compound & symmetry & measured & functional & remark & result \\
\hline
Mg2Ni4PtO8 & I4/mmm & - & r²SCAN+U & - & maximum atomic magnetic moment μ$_{max}$ 1.67 μ_B; J$_{s}$ 0.00 T; energy of the lowest non-ferromagnetic order relative to the ferromagnetic state -106 meV per magnetic atom \\
MgVO3 & I41/amd & - & r²SCAN+U & the magnetic order is undecided & maximum atomic magnetic moment μ$_{max}$ 0.73 μ_B; J$_{s}$ 0.17 T; energy of the lowest non-ferromagnetic order relative to the ferromagnetic state 0.0 meV per magnetic atom \\
potassium dithioferrate & No. 5 & KFeS2 (phase not stated): ordered moment 2.43 μB (single crystal, for Fe, 4.2 K, neutron diffraction) & r²SCAN & - & maximum atomic magnetic moment μ$_{max}$ 3.44 μ_B; J$_{s}$ 0.00 T; energy of the lowest non-ferromagnetic order relative to the ferromagnetic state -409.4 meV per magnetic atom \\
manganese difluoride & No. 162 & MnF2 (rutile, P42/mnm): ordered moment 5 μB (for Mn) & r²SCAN+U+rVV10 & - & maximum atomic magnetic moment μ$_{max}$ 4.29 μ_B; J$_{s}$ 0.51 T; energy of the lowest non-ferromagnetic order relative to the ferromagnetic state -22 meV per magnetic atom \\
Cs$_{2}$NiTcO$_{6}$ & No. 2 & - & r²SCAN+U & the magnetic order is undecided & maximum atomic magnetic moment μ$_{max}$ 0.84 μ_B; J$_{s}$ 0.06 T; energy of the lowest non-ferromagnetic order relative to the ferromagnetic state 0.0 meV per magnetic atom \\
MgCdMnTe$_{3}$ & No. 156 & - & r²SCAN & - & maximum atomic magnetic moment μ$_{max}$ 4.41 μ_B; J$_{s}$ 0.00 T; energy of the lowest non-ferromagnetic order relative to the ferromagnetic state -41 meV per magnetic atom \\
BeCoSiO$_{4}$ & No. 24 & - & r²SCAN & - & maximum atomic magnetic moment μ$_{max}$ 2.46 μ_B; J$_{s}$ 0.00 T; energy of the lowest non-ferromagnetic order relative to the ferromagnetic state -2 meV per magnetic atom \\
MnNi2Be & Fm-3m & - & r²SCAN & - & maximum atomic magnetic moment μ$_{max}$ 3.42 μ_B; J$_{s}$ 1.35 T; Fermi-level spin polarization magnitude 19 %; energy of the lowest non-ferromagnetic order relative to the ferromagnetic state 50 meV per magnetic atom \\
Gd$_{6}$MnSn$_{2}$ & No. 189 & - & GGA-PBE & - & maximum atomic magnetic moment μ$_{max}$ 7.32 μ_B; J$_{s}$ 1.99 T; Fermi-level spin polarization magnitude 16 % \\
manganese germanium diphosphide chalcopyrite & - & - & GGA-PBE & - & maximum atomic magnetic moment μ$_{max}$ 3.43 μ_B; J$_{s}$ 0.00 T; energy of the lowest non-ferromagnetic order relative to the ferromagnetic state -252 meV per magnetic atom \\
Mn4O5 & P21/m & - & r²SCAN+U & - & maximum atomic magnetic moment μ$_{max}$ 4.02 μ_B; J$_{s}$ 0.91 T; Fermi-level spin polarization magnitude 100 %; energy of the lowest non-ferromagnetic order relative to the ferromagnetic state -32 meV per magnetic atom \\
Co$_{2}$NiGa$_{2}$ & No. 139 & - & r²SCAN & - & maximum atomic magnetic moment μ$_{max}$ 1.66 μ_B; J$_{s}$ 0.63 T; Fermi-level spin polarization magnitude 50 %; energy of the lowest non-ferromagnetic order relative to the ferromagnetic state 16 meV per magnetic atom \\
Mn2RuPd9 & Cmmm & - & r²SCAN & - & maximum atomic magnetic moment μ$_{max}$ 4.21 μ_B; J$_{s}$ 0.90 T; Fermi-level spin polarization magnitude 52 %; energy of the lowest non-ferromagnetic order relative to the ferromagnetic state 21 meV per magnetic atom \\
CrMoBr$_{6}$ & No. 84 & - & r²SCAN+U+rVV10 & - & maximum atomic magnetic moment μ$_{max}$ 2.85 μ_B; J$_{s}$ 0.00 T; energy of the lowest non-ferromagnetic order relative to the ferromagnetic state -53 meV per magnetic atom \\
Y$_{2}$Os$_{3}$Al & No. 194 & - & r²SCAN & - & maximum atomic magnetic moment μ$_{max}$ 0.46 μ_B; J$_{s}$ 0.13 T; Fermi-level spin polarization magnitude 36 %; energy of the lowest non-ferromagnetic order relative to the ferromagnetic state 4 meV per magnetic atom \\
ZnMn$_{4}$Fe$_{2}$O$_{7}$ & No. 12 & - & r²SCAN+U & - & maximum atomic magnetic moment μ$_{max}$ 4.24 μ_B; J$_{s}$ 0.00 T; energy of the lowest non-ferromagnetic order relative to the ferromagnetic state -53 meV per magnetic atom \\